Calculated properties

| Compound | Space group | System | Functional | Result |
|---|---|---|---|---|
| antiperovskite SnBa₃O | - | +3.6% biaxial strain in the (110) plane | PBE0-1/3 | strain energy E_s 24.28 meV/atom; mean biaxial stress (tension positive) 3.032 GPa |
| Ag₇Cu₂ | P3̄1m | at 3 GPa | r2SCAN | volumetric change -2.497 % |
| InNi₂Pt | I4̄m2 | - | LDA | density of states within about 0.2 eV of the Fermi energy 1.278 states/eV per atom; average Fermi velocity 2.321 10⁵ m/s |
| GaAsO₄ | C2/m | - | PBEsol | electron band mass 0.23 m₀ |